First-principles data

r²SCAN+rVV10 run on unsupported (011) nanosheet comprising 8 cationic layers of orthorhombic Pca21-HfO2, polar axis c, with 1 NH3 taken up on each face per 37 Å² cell (remark: not checked against measurements; includes the effect of the field from its faces' net charge; it may have no barrier to the lower form; only metastable) finished: half the slab's total excess 2D stress along the 5.22 Å lattice vector (tensile positive) = -1.43 N/m, excess in-plane normal force per unit width per face perpendicular to the 5.22 Å cell edge (positive in tension) = 0.45 N/m, magnitude of the excess shear stress per face along the 5.22 Å cell edge = 0.10 N/m